{"formula": "the aqueous oxidation of the Si-Si bond of SiH(OSiH3)2-SiH3 (a cluster model of silicon's native oxide) by HO2⁻", "case": "3 further explicit waters, etchant at 1 mol/L, multistep oxidation", "xc": "ωB97M-V/SMD//B3LYP-D4", "remark": "this method missed its lab check", "dilute-limit log k at 25 °C (k = second-order Eyring rate constant per bond in M⁻¹ s⁻¹)": 8.6}